- clean Cu(100) single-crystal surface, ordered monolayer of the carboxylic acid C3H6O2 (R-COOH → RCOO* + ½ H2, R = ethyl), Γ = 5.26 molecules nm⁻², 2/cell: rev-vdW-DF2 (remark: not checked against measurements) per-molecule reaction energy ΔEr (from the uncoated surface and gaseous reactant, ΔEr < 0 favorable) -1.06 eV, areal reaction energy ΔE/A (uncoated surface and gas as reference, ΔE < 0 favorable) -5.6 eV/nm², work function of the bare surface 4.81 eV
- pristine (-111) facet of monoclinic-phase HfO2, ordered monolayer of the thiol C11H24OS (R-SH → RS* + H*, R = 11-hydroxyundecyl, H* on a surface anion), Γ = 4.58 molecules nm⁻², 2/cell: rev-vdW-DF2 (remark: not checked against measurements; protons moved, so the layer isn't quite the equation's product) per-molecule reaction energy ΔEr (from the uncoated surface and gaseous reactant, ΔEr < 0 favorable) -2.11 eV, areal reaction energy ΔE/A (uncoated surface and gas as reference, ΔE < 0 favorable) -9.7 eV/nm²
- clean α-Al2O3(0001) surface, ordered monolayer of the carboxylic acid C13H23F3O2 (R-COOH → RCOO* + H*, R = 12,12,12-trifluorododecyl, H* on a surface anion), Γ = 2.56 molecules nm⁻², 1/cell: optB88-vdW on rev-vdW-DF2 geometries (remark: not checked against measurements) per-molecule reaction energy ΔEr (from the uncoated surface and gaseous reactant, ΔEr < 0 favorable) -3.65 eV